| Crystal | Space group | System | Method | Remark | Result |
|---|---|---|---|---|---|
| ordered PbSe0.5S0.5 | No. 123 | under +0.75% of biaxial strain in the (001) plane | DFT (PBEsol) | - | lattice constant a 4.281 Å; lattice constant c 5.995 Å |
| ordered Ba0.75Ca0.25 | No. 123 | - | DFT (r2SCAN) | - | lattice constant a 5.021 Å; lattice constant c 9.456 Å; density 3.149 g/cm³; mean distance to the nearest neighbour 4.224 Å; shortest distance between two atoms 4.182 Å |
| Ba2CaF6 (010) surface | No. 71 | 5.9 Å film | hybrid DFT (HSE06) | - | ionization potential 9.29 eV |
| Cs2MgSnTe4 (100) surface | No. 121 | 9.0 Å film | DFT (r2SCAN) | - | electron affinity 3.69 eV |
| TlIn3ZrTe4 | P-1 | - | hybrid DFT (HSE06) | doubtful: it includes the strain energy of another functional's geometry | energy of mixing from Tl4ZrTe4 and In4ZrTe4 in the C2/m structure -3.206 meV/atom |
| SrAgVTe3 | P21/m | neutral V-on-Ag antisite, 24-atom cell, from the pure elements | DFT (r2SCAN) | - | defect formation energy -0.53 eV |
| Ta3Nb3Co7 | No. 160 | - | r2SCAN-L | - | density of states within about 0.4 eV of the Fermi level 1.221 states/eV per atom |
| BaNiSnGe2 | No. 107 | Co at the Ni position, 1 in 5 | DFT (r2SCAN) | - | density of states within about 0.4 eV of the Fermi level 0.414 states/eV per atom |
| Ti4InSiC2 | P-6m2 | (11-20) surface, 4.6 Å film | DFT (r2SCAN) | - | work function 3.59 eV |
| orthorhombic calcium zirconium trioxide | No. 62 | Ta at the Ca position, 1 in 8 | DFT (r2SCAN) | - | net spin moment of the cell 1 μB; largest spin moment on one atom 0.363 μB |
| V3Cr2Ru (110) surface | No. 123 | 4.1 Å film | DFT (r2SCAN) | - | density of states within about 0.2 eV of the Fermi level 1.484 states/eV per atom |
| InAlTe3 | Cc | (010) surface, 6.4 Å film | r2SCAN+D3(BJ)-ATM | - | electron affinity 4.19 eV |
| ordered Cd0.375Hg0.125Zn0.5S | No. 6 | neutral F at an interstitial site, 32-atom cell, from the pure elements | PBEsol+D3 | - | defect formation energy -1.62 eV |
| Ta4WC2N3 | No. 8 | neutral C-on-N antisite (site 1 of 3), 30-atom cell | DFT (PBEsol) | - | density of states within about 0.4 eV of the Fermi level 0.361 states/eV per atom |
| YScO4 | No. 8 | - | hybrid DFT (HSE06) | - | calculated band gap 5.39 eV |
| Ti4SnC2Se | No. 187 | - | DFT (PBEsol) | - | energy of formation -1.01 eV per atom |